Task: estimate the r²SCAN result for TiTaRh (space group C2/m).
Answer: unscreened Drude ħω_p 4.72 eV, minimum Drude plasma frequency over polarization directions 3.94 eV, lowest plasmon energy ħω_pl 16.18 eV, solar absorptance α_s (opaque) 40 %, visible transmittance T_vis at a film thickness of 10 nm 17 % and spectral width of the indefinite-permittivity range 0.00 eV

Q: What does r2SCAN+rVV10 give for Nb5S2 (space group I4/mmm)?
A: The unscreened Drude ħω_p is 3.92 eV, the minimum Drude plasma frequency over polarization directions is 2.77 eV, the lowest plasmon energy ħω_pl is 21.98 eV, the plasmonic quality factor −ε_1/ε_2 at 633 nm is 0.16, the solar absorptance α_s (opaque) is 39 % and the visible transmittance T_vis at a film thickness of 10 nm is 22 %.

Task: estimate the r2SCAN+rVV10 result for Ba2SnAs2 (space group P4/mbm).
Answer: unscreened Drude ħω_p 2.55 eV, minimum Drude plasma frequency over polarization directions 2.29 eV, lowest plasmon energy ħω_pl 1.31 eV, energy width of the transparent range above the plasmon 0.00 eV, solar absorptance α_s (opaque) 56 % and visible transmittance T_vis at a film thickness of 10 nm 31 %

Task: estimate the r2SCAN+rVV10 result for La5PTe4 (space group I4/mmm).
Answer: unscreened Drude ħω_p 3.81 eV, minimum Drude plasma frequency over polarization directions 2.82 eV, lowest plasmon energy ħω_pl 10.43 eV, solar absorptance α_s (opaque) 58 %, visible transmittance T_vis at a film thickness of 10 nm 69 % and spectral width of the indefinite-permittivity range 0.00 eV

Q: What does r²SCAN give for BaAg6Sn6 (space group Immm)?
A: The unscreened Drude ħω_p is 4.70 eV, the minimum Drude plasma frequency over polarization directions is 4.56 eV, the lowest plasmon energy ħω_pl is 11.70 eV, the plasmonic quality factor −ε_1/ε_2 at 633 nm is 0.51, the solar absorptance α_s (opaque) is 30 % and the visible transmittance T_vis at a film thickness of 10 nm is 18 %.

Task: estimate the r2SCAN+U result for MnCr2MoO8 (space group Cmmm).
Answer: unscreened Drude ħω_p 1.57 eV, minimum Drude plasma frequency over polarization directions 1.11 eV, lowest plasmon energy ħω_pl 0.75 eV, energy width of the transparent range above the plasmon 0.17 eV, solar absorptance α_s (opaque) 74 % and visible transmittance T_vis at a film thickness of 10 nm 55 %

Q: What does r²SCAN give for HfGa3 (space group Pm-3m)?
A: The unscreened Drude ħω_p is 7.99 eV, the lowest plasmon energy ħω_pl is 15.23 eV, the plasmonic quality factor −ε_1/ε_2 at 633 nm is 0.64, the solar absorptance α_s (opaque) is 27 %, the visible transmittance T_vis at a film thickness of 10 nm is 25 % and the average interband contribution to Im(ε) in the 800–2500 nm range is 41.

Task: estimate the r²SCAN result for Sc2Rh3In2 (space group R-3m).
Answer: unscreened Drude ħω_p 4.25 eV, minimum Drude plasma frequency over polarization directions 4.15 eV, lowest plasmon energy ħω_pl 12.39 eV, solar absorptance α_s (opaque) 45 %, visible transmittance T_vis at a film thickness of 10 nm 29 % and spectral width of the indefinite-permittivity range 0.00 eV

Task: estimate the r²SCAN result for MgNiAl3 (space group Pnma).
Answer: unscreened Drude ħω_p 4.22 eV, minimum Drude plasma frequency over polarization directions 3.28 eV, lowest plasmon energy ħω_pl 15.52 eV, plasmonic quality factor −ε_1/ε_2 at 633 nm 0.39, solar absorptance α_s (opaque) 30 % and visible transmittance T_vis at a film thickness of 10 nm 16 %

Q: What does r²SCAN give for Y3Mg3Ir2Pd (space group P-62m)?
A: The unscreened Drude ħω_p is 3.16 eV, the minimum Drude plasma frequency over polarization directions is 2.83 eV, the plasmonic quality factor −ε_1/ε_2 at 633 nm is 0.31, the solar absorptance α_s (opaque) is 38 %, the visible transmittance T_vis at a film thickness of 10 nm is 26 % and the average interband contribution to Im(ε) in the 800–2500 nm range is 44.

Q: What does r²SCAN give for BaNi2SbAs (space group P4/nmm)?
A: The unscreened Drude ħω_p is 4.00 eV, the minimum Drude plasma frequency over polarization directions is 1.84 eV, the lowest plasmon energy ħω_pl is 12.60 eV, the plasmonic quality factor −ε_1/ε_2 at 633 nm is 0.28, the solar absorptance α_s (opaque) is 48 % and the visible transmittance T_vis at a film thickness of 10 nm is 53 %.

Q: What does r²SCAN give for La3Rh2Cu2Ge2Si2 (space group Immm)?
A: The unscreened Drude ħω_p is 3.20 eV, the minimum Drude plasma frequency over polarization directions is 3.14 eV, the lowest plasmon energy ħω_pl is 14.50 eV, the solar absorptance α_s (opaque) is 49 %, the visible transmittance T_vis at a film thickness of 10 nm is 33 % and the spectral width of the indefinite-permittivity range is 0.00 eV.

Q: What does r²SCAN give for Zr2Nb (space group P4/nmm)?
A: The unscreened Drude ħω_p is 5.21 eV, the minimum Drude plasma frequency over polarization directions is 3.68 eV, the lowest plasmon energy ħω_pl is 17.77 eV, the plasmonic quality factor −ε_1/ε_2 at 633 nm is 0.45, the solar absorptance α_s (opaque) is 34 % and the visible transmittance T_vis at a film thickness of 10 nm is 28 %.

Q: What does r²SCAN give for ScHfMn4 (space group F-43m)?
A: The unscreened Drude ħω_p is 2.96 eV, the lowest plasmon energy ħω_pl is 15.30 eV, the plasmonic quality factor −ε_1/ε_2 at 633 nm is 0.10, the solar absorptance α_s (opaque) is 43 %, the visible transmittance T_vis at a film thickness of 10 nm is 24 % and the average interband contribution to Im(ε) in the 800–2500 nm range is 38.

Task: estimate the r²SCAN result for Ca2Ag7Al3 (space group P2/m).
Answer: unscreened Drude ħω_p 5.60 eV, minimum Drude plasma frequency over polarization directions 4.40 eV, lowest plasmon energy ħω_pl 8.80 eV, plasmonic quality factor −ε_1/ε_2 at 633 nm 1.3, solar absorptance α_s (opaque) 27 % and visible transmittance T_vis at a film thickness of 10 nm 44 %

Q: What does r²SCAN give for NaAu4Ga2 (space group P21/c)?
A: The unscreened Drude ħω_p is 3.75 eV, the minimum Drude plasma frequency over polarization directions is 3.29 eV, the plasmonic quality factor −ε_1/ε_2 at 633 nm is 0.53, the solar absorptance α_s (opaque) is 31 %, the visible transmittance T_vis at a film thickness of 10 nm is 21 % and the average interband contribution to Im(ε) in the 800–2500 nm range is 59.

Q: What does r²SCAN give for Hf2SnB (space group P6_3/mmc)?
A: The unscreened Drude ħω_p is 4.29 eV, the minimum Drude plasma frequency over polarization directions is 2.30 eV, the lowest plasmon energy ħω_pl is 17.19 eV, the solar absorptance α_s (opaque) is 47 %, the visible transmittance T_vis at a film thickness of 10 nm is 26 % and the spectral width of the indefinite-permittivity range is 0.00 eV.

Q: What does r²SCAN give for Rh2GaAl (space group Pmma)?
A: The unscreened Drude ħω_p is 4.80 eV, the minimum Drude plasma frequency over polarization directions is 4.62 eV, the lowest plasmon energy ħω_pl is 19.64 eV, the solar absorptance α_s (opaque) is 48 %, the visible transmittance T_vis at a film thickness of 10 nm is 33 % and the spectral width of the indefinite-permittivity range is 0.00 eV.

Task: estimate the r²SCAN result for Cu2CoGa (space group F-43m).
Answer: unscreened Drude ħω_p 5.31 eV, lowest plasmon energy ħω_pl 14.86 eV, plasmonic quality factor −ε_1/ε_2 at 633 nm 0.66, solar absorptance α_s (opaque) 36 %, visible transmittance T_vis at a film thickness of 10 nm 27 % and average interband contribution to Im(ε) in the 800–2500 nm range 30

Q: What does r²SCAN give for Y2AlSiC (space group P21/m)?
A: The unscreened Drude ħω_p is 2.72 eV, the minimum Drude plasma frequency over polarization directions is 1.82 eV, the lowest plasmon energy ħω_pl is 15.21 eV, the solar absorptance α_s (opaque) is 56 %, the visible transmittance T_vis at a film thickness of 10 nm is 30 % and the spectral width of the indefinite-permittivity range is 0.00 eV.

Task: estimate the r²SCAN result for La2Pt4AuSb3 (space group P-4m2).
Answer: unscreened Drude ħω_p 3.64 eV, minimum Drude plasma frequency over polarization directions 2.14 eV, lowest plasmon energy ħω_pl 12.39 eV, solar absorptance α_s (opaque) 47 %, visible transmittance T_vis at a film thickness of 10 nm 27 % and spectral width of the indefinite-permittivity range 0.00 eV

Task: estimate the r2SCAN+U result for AgMnO3 (space group Im-3).
Answer: unscreened Drude ħω_p 2.83 eV, solar absorptance α_s (opaque) 66 %, visible transmittance T_vis at a film thickness of 10 nm 52 % and average interband contribution to Im(ε) in the 800–2500 nm range 9.2

Q: What does r²SCAN give for Sc3Sn (space group Pm-3m)?
A: The unscreened Drude ħω_p is 3.05 eV, the lowest plasmon energy ħω_pl is 13.98 eV, the solar absorptance α_s (opaque) is 50 %, the visible transmittance T_vis at a film thickness of 10 nm is 31 % and the average interband contribution to Im(ε) in the 800–2500 nm range is 26.

Q: What does r²SCAN give for YbAmO4 (space group R-3m)?
A: The unscreened Drude ħω_p is 1.71 eV, the minimum Drude plasma frequency over polarization directions is 0.43 eV, the lowest plasmon energy ħω_pl is 14.55 eV, the solar absorptance α_s (opaque) is 74 %, the visible transmittance T_vis at a film thickness of 10 nm is 60 % and the spectral width of the indefinite-permittivity range is 0.02 eV.